Computed values

reaction Mo(CH3NCH2)(N(CH3)2)* → Mo(N(CH3)2)* + CH3NCH2* on Mo(111) by r²SCAN+rVV10//rev-vdW-DF2 (remark: this method puts whole depositions too far uphill) -> ΔrE for separately adsorbed species -0.04 eV
reaction CH2CC* + O* → CHCC* + OH* on the Ru(10-15) surface by r²SCAN+rVV10//rev-vdW-DF2 (remark: not checked against measurements) -> ΔrE for separately adsorbed species 0.54 eV